Simulation summary

Crystal	Case	Functional	Remark	Elastic stiffness constant C11 [GPa]	Elastic stiffness constant C12 [GPa]	Elastic stiffness constant C13 [GPa]	Elastic stiffness constant C33 [GPa]	Elastic stiffness constant C44 [GPa]
Mg and Ti co-doped wurtzite AlN (16.7% and 16.7% of cation sites, respectively)	(0001) film, -3% biaxial strain, one Al32Mg8Ti8N48 SQS, single-domain	DFT-PBEsol	not checked against measurements	344	164	124	323	76